DFT results

Task: estimate the r2SCAN result for Ca6Cu3N5 [P4_2mc].
Answer: hole mass (in the ab plane) 8.0 m_e and hole mass (along c) 4.1 m_e

Q: What does r2SCAN give for Zn2VO4(OH) [Pnma]?
A: The hole mass (along b) is 1.2 m_e, the hole mass (along c) is 3.4 m_e and the hole mass (along a) is 21 m_e.

Task: estimate the r2SCAN result for CsK2TcO4 [I-42m].
Answer: hole mass (in the ab plane) 37 m_e and hole mass (along c) 26 m_e

Q: What does r2SCAN give for CsMnRu2O8 [P-1]?
A: The hole mass (at 2° from b) is 1.1 m_e, the hole mass (at 6° from the normal to the bc plane) is 3.6 m_e and the hole mass (normal to the ab plane) is 16 m_e.

Task: estimate the r2SCAN+rVV10 result for AuAlAt4 [I-4].
Answer: hole mass (in the ab plane) 1.1 m_e and hole mass (along c) 1.1 m_e

Task: estimate the r2SCAN result for CuScF5 [C2/c].
Answer: hole mass (along b) 2.5 m_e

Q: What does r2SCAN+rVV10 give for CsAgPuS3 [Cmcm]?
A: The hole mass (along c) is 0.72 m_e, the hole mass (along a) is 3.7 m_e and the hole mass (along b) is 22 m_e.

Task: estimate the r2SCAN+rVV10 result for HoErGeBr2 [P3m1].
Answer: hole mass (in the ab plane) 0.70 m_e and hole mass (along c) 17 m_e

Q: What does r2SCAN+rVV10 give for K3Er2BiTe6 [C2/m]?
A: The hole mass (along a) is 1.3 m_e, the hole mass (along b) is 1.4 m_e and the hole mass (normal to the ab plane) is 4.4 m_e.

Q: What does r2SCAN+U give for FeNb2O6 [Pbcn]?
A: The hole mass (along c) is 7.6 m_e.

Q: What does r2SCAN+rVV10 give for Ba2CeZrS6 [P2_1/c]?
A: The hole mass (at 4° from the normal to the ab plane) is 2.3 m_e, the hole mass (at 4° from a) is 3.0 m_e and the hole mass (along b) is 3.4 m_e.

Q: What does r2SCAN give for AgWAsO6 [P-31c]?
A: The hole mass (in the ab plane) is 2.2 m_e and the hole mass (along c) is 1.3 m_e.

Q: What does r2SCAN give for CuS3Br [Pmna]?
A: The hole mass (along c) is 1.7 m_e, the hole mass (along b) is 2.0 m_e and the hole mass (along a) is 10 m_e.

Q: What does r2SCAN give for Na6ZnS4 [P6_3mc]?
A: The hole mass (in the ab plane) is 3.7 m_e and the hole mass (along c) is 0.58 m_e.

Task: estimate the r2SCAN+U result for BaFe2CmO5 [P4/mmm].
Answer: hole mass (in the ab plane) 3.0 m_e and hole mass (along c) 0.87 m_e

Q: What does r2SCAN+rVV10 give for Cs3TbAc2Se6 [C2/m]?
A: The hole mass (along a) is 0.93 m_e, the hole mass (along b) is 0.95 m_e and the hole mass (normal to the ab plane) is 3.4 m_e.

Task: estimate the r2SCAN+rVV10 result for CaCd2Cl6 [R3].
Answer: hole mass (in the ab plane) 8.5 m_e and hole mass (along c) 4.1 m_e

Q: What does r2SCAN+rVV10 give for TcCl3 [C2/m]?
A: The hole mass (along b) is 4.6 m_e and the hole mass (along a) is 9.2 m_e.

Task: estimate the r2SCAN result for CmCO [C2/m].
Answer: hole mass (at 12° from [10−1]) 2.0 m_e, hole mass (along b) 4.7 m_e and hole mass (at 10° from [101]) 16 m_e

Q: What does r2SCAN+rVV10 give for ReSbOF10 [Cmmm]?
A: The hole mass (along a) is 14 m_e and the hole mass (along c) is 25 m_e.

Q: What does r2SCAN+U give for Li2Ni3GaO8 [C2/m]?
A: The hole mass (at 25° from [101]) is 1.1 m_e, the hole mass (along b) is 2.3 m_e and the hole mass (at 11° from [10−1]) is 5.2 m_e.

Task: estimate the r2SCAN+U result for FeMoO4 [P2_1/c].
Answer: hole mass (at 7° from the normal to the ab plane) 11 m_e

Q: What does r2SCAN+rVV10 give for NaZn2AlSe4 [I-42m]?
A: The hole mass (in the ab plane) is 1.1 m_e and the hole mass (along c) is 0.74 m_e.

Task: estimate the r2SCAN result for Na2Cu2ThSe4 [C2/m].
Answer: hole mass (along b) 0.33 m_e, hole mass (at 10° from a) 3.8 m_e and hole mass (at 10° from the normal to the ab plane) 12 m_e